{"compound": "NiSi(010) (clean surface, Pnma indexing, b = shortest axis)", "system": "surface Ni atom (bonded to 4 Si, and to Cl and Zr of the adsorbate; level with the adsorbate-free surface's top heavy atom; one of 2 alike) beside intact adsorbed ZrCl4, adsorbed at a surface density of 0.89 × 10¹⁴ per cm²", "method": "r2SCAN ΔSCF on r2SCAN+rVV10 geometries", "remark": "its lab check passed, but had no case like this; the thin slab distorts; the surface is metastable, as it has a lower form; a bond of the surface opens", "binding energy offset of the nickel 2p3/2 photoemission peak from the substrate's own peak [eV]": -1.00, "initial-state contribution to the Ni 2p3/2 core-level shift relative to the substrate peak [eV]": -0.83, "final-state contribution to the Ni 2p3/2 core-level shift relative to the substrate peak [eV]": -0.17}